With DFT (r2SCAN), we obtain for TlCuMnS2 (I-4m2) an electron effective mass for density of states calculations of 0.40 m₀, an effective conduction band density of states (300 K) of 6.4e+18 cm^-3, a splitting between the lowest CB and the next like-spin CB of 0.19 eV, an effective mass of holes of 1.6 m₀, a hole DOS effective mass of 3.8 m₀ and an effective density of states in the valence band at 300 K of 1.9e+20 cm^-3. With r2SCAN+rVV10, we obtain for calcium manganese carbide (CaMnC) (P4/nmm) a Ca 3d PDOS at E_F (states/eV/Ca atom) of 0.18, a Mn 3d PDOS at E_F (states/eV/Mn atom) of 0.41 and a C 2p PDOS at E_F (states/eV/C atom) of 0.090. Calculations on MgBi (P212121) with r2SCAN+rVV10 yield an effective mass of electrons of 0.09 m₀. Calculations on Ti3CoRh2 (P4/mmm) with DFT (r2SCAN) yield a compression modulus of 191 GPa.